Calculated properties

monolayer tin monosulfide stacked on monolayer bismuth triiodide | r²SCAN+rVV10 with HSE06 band edges (remark: this method failed a lab check: barrier for holes) | hole barrier from BiI3 into SnS -1.67 eV
monolayer platinum disulfide stacked on monolayer platinum ditelluride | r²SCAN+rVV10 with HSE06 band edges (remark: this method failed a lab check: barrier for holes) | hole barrier from PtTe2 into PtS2 2.16 eV
monolayer MoTeS stacked on monolayer tungsten diselenide | r²SCAN+rVV10 with HSE06 band edges (remark: this method failed a lab check: barrier for holes) | hole barrier from WSe2 into MoTeS 0.946 eV
InOBr on MoTe2 | r²SCAN+rVV10 with HSE06 band edges (remark: this method failed a lab check: barrier for holes) | hole barrier from MoTe2 into InOBr 2.84 eV
ZrNI on In2Se3-tet | r²SCAN+rVV10 with HSE06 band edges (remark: this method failed a lab check: barrier for holes) | hole barrier from In2Se3-tet into ZrNI -0.0932 eV
BiOCl on SnSb2Te4 | r²SCAN+rVV10 with HSE06 band edges (remark: this method failed a lab check: barrier for holes) | hole barrier from SnSb2Te4 into BiOCl 3.17 eV
Mo0.75W0.25Se2 on WSSe | r²SCAN+rVV10 with HSE06 band edges (remark: this method failed a lab check: barrier for holes) | hole barrier from WSSe into Mo0.75W0.25Se2 0.285 eV
monolayer magnesium bromide stacked on monolayer arsenene | r²SCAN+rVV10 with HSE06 band edges (remark: this method failed a lab check: barrier for holes) | hole barrier from arsenene into MgBr2 2.41 eV